formula  symmetry  functional  remark  magnetic moment [μB per atom]
rhombohedral Rb4Ba6Ni5Ir5O30  R-3m  DFT (r2SCAN)  the magnetic order is undecided  0.3
rhombohedral LaVMn2  R-3m  DFT (r2SCAN)  -  0.9